Fe2PoCl8 [C2/m, monoclinic] by r²SCAN+U+rVV10 → effective electron mass at 14° to the a* axis 1.0 m_e, electron m* at 14° relative to the c axis 2.1 m_e, effective mass of electrons along the crystallographic b axis 2.8 m_e
Ba2Mg4ZnIn3 [P-4m2] by r2SCAN → volume-normalized absorption cross section of a small nanosphere in water (400–700 nm) 20 μm²/μm³, volume-normalized absorption cross section of a small nanosphere in water (700–1350 nm) 7.7 μm²/μm³
AgBaTeCl [P4/nmm, tetragonal] by r²SCAN+rVV10 → energy separation between the two highest valence bands 0.00 eV
Tl5I4Br [Immm] by r2SCAN → r2SCAN-calculated gap in the absence of spin-orbit effects 2.29 eV